First-principles data

GGA-PBEsol run on Sr2HfZrO6 in P4/m finished: enthalpy of formation = -3.45 eV/atom
r²SCAN run on sodium aurate in Cmcm finished: enthalpy of formation = -0.85 eV/atom
SCAN run on MgCd4Se2Te3 in R3m (remark: doubtful: it includes the strain energy of another functional's geometry) finished: enthalpy of formation = -0.65 eV/atom
TM run on CoInAgCu2 in Cmcm (remark: doubtful: it includes the strain energy of another functional's geometry) finished: enthalpy of formation = 0.11 eV/atom
GGA-PBEsol run on Mg4CdGeS4Te2 in Cm finished: enthalpy of formation = -0.90 eV/atom
HSE06 run on Sr2CoCuP2 in P-6m2 (remark: doubtful: it includes the strain energy of another functional's geometry) finished: enthalpy of formation = -0.77 eV/atom
GGA-PBEsol run on NaAg3ZrS4 in P-43m finished: enthalpy of formation = -0.77 eV/atom
GGA-PBEsol run on RbSbTe2 in R3m finished: enthalpy of formation = -0.50 eV/atom